DFT results

orthorhombic Co3Ta2S8 (Pbam, orthorhombic) | DFT-r2SCAN | saturation magnetization: 0.14 T | spin polarisation P(EF): -99 %
rhombohedral Sr3Th3NpN8 (R-3m, rhombohedral) | DFT-r2SCAN | mh* (∥ c): 33 m_0
monoclinic Y2NiMnO6 (C2/m, monoclinic) | r²SCAN+U | elastic constant C46: -10.9 GPa
tetragonal La2ZrPt3Si4 (P-4m2, tetragonal) | DFT-r2SCAN | perceptual lightness L*: 76 | CIELAB a*: -2 | yellowness (b*): 2 | colour coordinate C* (CIELAB): 2
rhombohedral PdAuBi6 (R-3, rhombohedral) | r²SCAN+rVV10 | closest Pd–Bi contact distance: 2.78 Å | closest Au–Bi contact distance: 2.89 Å
rhombohedral NaTaBr6 (R-3, rhombohedral) | r²SCAN+rVV10 | zz component of the Na electric-field-gradient tensor in its principal axis system: -0.044 ×10²¹ V/m² | asymmetry parameter of the electric field gradient at Na: 0.00 | magnitude of CQ(Na): 0.110 MHz | position of the highest-frequency peak in the sodium NQR spectrum: 0.055 MHz | zz component of the Ta electric-field-gradient tensor in its principal axis system: -0.122 ×10²¹ V/m² | asymmetry parameter of the electric field gradient at Ta: 0.00
tetragonal ordered CaNi2Sb0.5As1.5 (P-4m2, tetragonal) | DFT-r2SCAN | calculated bandgap energy: 0.00 eV
tetragonal RhPd3Pt4 (I4/mmm, tetragonal) | DFT-r2SCAN | Rh 4d contribution to N(EF) in states per eV per Rh atom: 2.04 | Pd 4d contribution to N(EF) in states per eV per Pd atom: 1.26 | Pt 5d contribution to N(EF) in states per eV per Pt atom: 1.38
orthorhombic CsRbAgBi (Ama2, orthorhombic) | DFT-HSE06 | calculated smallest direct band-gap energy Eg,dir: 1.40 eV | calculated E_gap with SO coupling: 1.03 eV | calculated lowest direct bandgap including spin-orbit interaction: 1.31 eV
monoclinic Tl2PaBr6 (P21/c, monoclinic) | r²SCAN+rVV10 | average Bader volume per Tl atom: 31.8 Å³ | average Bader volume per Pa atom: 20.4 Å³ | average Bader volume per Br atom: 38.0 Å³
RbBe2B2O4(BO3) (Pmn21) | DFT-r2SCAN | average Bader charge of Rb: 0.89 e | average Bader charge of Be: 1.77 e | average Bader charge of B: 2.43 e | average Bader charge of O: -1.67 e
Ca2Ir3Al (R-3m) | DFT-r2SCAN | closest Ir–Al contact distance: 2.58 Å | closest Ca–Ir contact distance: 3.00 Å